Simulation summary

Crystal, Symmetry, Case, Theory, N(E) within ~0.4 eV of E_F [states/eV per atom], Spin polarization near E_F [%], Total spin magnetic moment of the cell [Bohr magnetons], Largest on-site spin moment [Bohr magnetons]
TiCoSi, P31m, "substitutional As on the Si site (As_Si) (next to 3 Co and 6 Ti), 1 in 9", DFT-r2SCAN, 0.597, 5.43, 3.827, 0.573